DFT results

Crystal; Space group; Method; Remark; Formation energy per atom [eV atom⁻¹]
AlIn7; P-6m2, no. 187; vdW-DF3-opt1; doubtful: it includes the strain energy of another functional's geometry; 0.1
Al2GeO5; Cmcm, no. 63; DFT-PBEsol; -; -2.6
Ba2SnTe3; P-3m1, no. 164; DFT-r2SCAN; -; -1.4
V5Sn; Cmmm; DFT-PBEsol; -; -0.1
HfZr5In6; Immm, no. 71; r2SCAN+SOC; doubtful: it includes the strain energy of another functional's geometry; -0.4
Ge2SnSiO8; P-1, no. 2; DFT-r2SCAN; -; -2.1
KGaTe2; I-42d, no. 122; SevenNet-0 (machine-learned potential); -; -0.7
TiSnPtSe6; P312, no. 149; r2SCAN+rVV10; -; -0.7